optB86b-vdW gives Cu2CdPbS2Se2 [Fmm2, #42] a density of states within about 0.2 eV of the Fermi level of 0.268 states/eV per atom.

PBEsol predicts that Ga2NSb [Cm, #8] has a density of states within about 0.2 eV of the Fermi level of 0.186 states/eV per atom.

LDA predicts that HfPd5Al [P4/mmm, #123] has a density of states within about 0.2 eV of the Fermi level of 0.178 states/eV per atom.

r²SCAN+SOC predicts that YZrCu2 [Amm2, #38] has a density of states within about 0.2 eV of the Fermi level of 1.040 states/eV per atom and a mean Fermi velocity of 2.068 10⁵ m/s.

LDA predicts that SrRh2B2N [I4/mmm, #139] (at 10 GPa) has a density of states within about 0.2 eV of the Fermi level of 0.248 states/eV per atom.

mBEEF predicts that ordered Ti2Mo0.5W0.5C2 [Pm, #6] ((001) biaxial strain, ε = -1.5%) has a density of states within about 0.2 eV of the Fermi level of 0.248 states/eV per atom.

BEEF-vdW predicts that MgAg2Sn [P4/mmm] has a density of states within about 0.2 eV of the Fermi level of 0.333 states/eV per atom.

r²SCAN-L predicts that Al2LaZn3 [P6/mmm, #191] has a density of states within about 0.2 eV of the Fermi level of 0.500 states/eV per atom.

r2SCAN predicts that SrPt2Zn3 [P6/mmm, #191] (+1.12% [11-20]/[1-100] shear strain) has a density of states within about 0.2 eV of the Fermi level of 0.330 states/eV per atom, an energy relative to the unstrained cell of 0.304 meV/atom and a shear stress of 0.463 GPa.

optB88-vdW gives Mn2CoSn [F-43m, #216] (under uniaxial strain of +1.2% in the [111] direction) a density of states within about 0.2 eV of the Fermi level of 1.400 states/eV per atom, a mean Fermi velocity of 2.016 10⁵ m/s, a spin polarisation near the Fermi level of -58.60 % and a largest spin moment on one atom of 3.155 μB.

LDA gives CaCo2Si2 [I4/mmm, #139] (same cell size and shape as CaAg2Si2) a density of states within about 0.2 eV of the Fermi level of 0.760 states/eV per atom, a spin polarisation near the Fermi level of 3.01 % and a largest spin moment on one atom of 0.350 μB.

HSE06 gives Cr3W5 [Im-3m, #229] a density of states within about 0.2 eV of the Fermi level of 0.280 states/eV per atom, a shear modulus (Hill average) of 177.7 GPa, a Young's modulus (Hill average) of 447.8 GPa, an elastic constant C11 of 587.6 GPa, an elastic constant C12 of 173.0 GPa and an elastic constant C44 of 160.3 GPa.

WC gives Pd2NiGa [P4/mmm] a density of states within about 0.2 eV of the Fermi level of 0.871 states/eV per atom, a mean Fermi velocity of 2.766 10⁵ m/s, a spin polarisation near the Fermi level of -35.68 % and a largest spin moment on one atom of 0.452 μB.

r2SCAN predicts that Y2Ru3Cu [R-3m, #166] has a density of states within about 0.2 eV of the Fermi level of 0.977 states/eV per atom, a Drude plasma energy (mean over directions) of 3.891 eV, a Drude plasma energy (in the basal plane) of 4.131 eV, a Drude plasma energy (along c) of 3.361 eV, a resistivity times mean free path, ρλ (mean over directions) of 12.13 10⁻¹⁶ Ω m² and a resistivity times mean free path, ρλ (in the basal plane) of 10.15 10⁻¹⁶ Ω m².

HISS gives AgSbSn [Amm2, #38] a density of states within about 0.2 eV of the Fermi level of 0.278 states/eV per atom and a mean Fermi velocity of 11.66 10⁵ m/s.

LDA gives Mo3S4Se2 [P3m1, #156] a density of states within about 0.2 eV of the Fermi level of 0.448 states/eV per atom.